Calculations on La6Ge2SeS3 (C2) with PET-OMAD-S (machine-learned potential) yield a shear modulus (Hill average) of 20.10 GPa, a Young's modulus (Hill average) of 55.10 GPa, a highest zone-centre vibration of the computed cell of 227.5 cm⁻¹, an energy of mixing from La3GeSe2 and La3GeS2 in the Immm structure of 0.381 meV/atom, a Poisson's ratio (Hill average) of 0.370 and a longitudinal speed of sound in a polycrystal of 4.061 km/s.
With DFT (r2SCAN), we obtain for W3Rh5 (Amm2) a phonon-limited resistivity at 300 K of 29.9 μΩ cm.